DFT results

* (101) surface of α-cristobalite SiO2 with a single-silanol density of 4.9 nm⁻², Si atom (in a molecule with no bond to the surface; bonded to H and 3 N) of intact adsorbed SiH(NMe2)3, adsorbed at an areal density of 0.61/nm²: HSE06 ΔSCF on r2SCAN+rVV10 geometries (remark: not checked against measurements) core-level Si 2p3/2 binding-energy shift (relative to Si bonded to H and 3 N in gaseous SiH(NMe2)3) 0.06 eV